{"formula": "Co(CO)3(NO)* → Co(CO)2(NO)* + CO* on the Co/Si-terminated CoSi(100) surface with 20.5 preadsorbed Co atoms/nm²", "case": "in-plane cell area 1.17 nm²", "xc": "r²SCAN+rVV10//rev-vdW-DF2", "remark": "the same calculation in rev-vdW-DF2 missed its lab check on clean surfaces' barriers; the energy of spin polarization is rev-vdW-DF2's; an adsorbed state may be short-lived; it may split as it lands; the slab's lower magnetic state isn't used; the top lies below the separated reactants or products", "ETS − EIS, with the adsorbed reactant as initial state [eV]": -0.03}
{"formula": "Co(CH2CHCH2)(CO)3* → Co(CO)3* + CH2CHCH2* on Cl-precovered, Si-terminated CoSi2(111) (8.1 Cl/nm²)", "case": "in-plane cell area 1.49 nm²", "xc": "RPBE//rev-vdW-DF2", "remark": "the surface itself rearranges; a lower path may have been missed; the reactant is unbound in this method, so this means little", "ETS − EIS, with the adsorbed reactant as initial state [eV]": 3.20}
{"formula": "reaction Ir(EtCp)(chd)* → Ir(cyclo[CH2CHCHCHCHCH])(EtCp)* + H* on Ir(111) precovered with 3.7 NH per nm²", "case": "1.61 nm² cell, chd: 1,3-cyclohexadiene", "xc": "optB88-vdW//rev-vdW-DF2", "remark": "the same calculation in rev-vdW-DF2 missed its lab check on clean surfaces' barriers; the layer has a lower arrangement that the search missed; the search may have missed a lower arrangement of the layer", "ETS − EIS, with the adsorbed reactant as initial state [eV]": 1.03}
{"formula": "reaction MoO2(acac)2* → MoO2(CH3C(O)CC(CH3)O)(acac)* + H* on Mo(110) precovered with 5.7 CH3 per nm²", "case": "1.75 nm² cell, acac: acetylacetonate", "xc": "optB88-vdW//rev-vdW-DF2", "remark": "the same calculation in rev-vdW-DF2 missed its lab check on clean surfaces' barriers", "ETS − EIS, with the adsorbed reactant as initial state [eV]": 0.73, "apparent activation barrier, referenced to the gas-phase reactant [eV]": -3.43, "transition-state destabilisation relative to the clean surface, both energies referenced to the gas (positive = less stable) [eV]": 1.85}